Formula & System & Method & H-I distance (bond that the reaction forms) [Å] & H-I Mayer bond order (bond that the reaction forms) \\
\hline
saddle point of the gas-phase HfI4 + (CH3)2NNH2 → Hf(CH3N(CH3)NH)I3 + HI protolysis step & elementary reaction 2 of 2 in the spin-singlet route & ωB97X-D3(BJ) & 1.78 & 0.76 \\
MoO2I2·(CH3)3CNH2 reactant complex preceding gas-phase protolysis to MoO2((CH3)3CNH)I + HI & in the singlet electronic state & ωB97X-D3(BJ) & 2.73 & 0.03 \\